At the HSE06 ΔSCF on r2SCAN geometries level, an O atom (of a hydroxyl; neighbours In at 2.14 Å (which has 6 O), Zn at 2.21 Å (6 O); H at 0.981 Å; 0.98 Å from the defect) at interstitial H (charge +1; as a hydroxyl; nearest metals Zn at 2.5 Å, Zn at 2.5 Å, In at 2.6 Å, In at 2.8 Å and In at 3.1 Å) in amorphous InGaZnO4 (a-InGaZnO4) (remark: a learned potential made the glass; includes a lasting rearrangement of the glass; without the cell's charged background, about 0.2 eV higher per unit of positive charge) shows a core-level O 1s binding-energy shift (relative to its element's mean in the defect-free film) of 0.79 eV.